Simulation summary

[r2SCAN molecular dynamics] Si(100)-(2×1):Br with one Br per dimer Si atom, one impact of a neutral 5 eV Cl atom, straight down the normal, aimed 0.93 Å off the Br atom sitting 2.1 Å above the top and 0.70 Å off the Si atom at the top, slab at 0 K, depth measured downward from the host's highest atom, negative above (remark: one trajectory, not a mean): ΔE_pot at 75.3 fs = 0.28 eV, ΔE_pot at 93.8 fs = 0.53 eV, ΔE_pot at 133.1 fs = 1.42 eV, ΔE_pot at 174.6 fs = 1.93 eV, ΔE_pot at 195.1 fs = 2.33 eV, ΔE_pot at 237 fs = 2.37 eV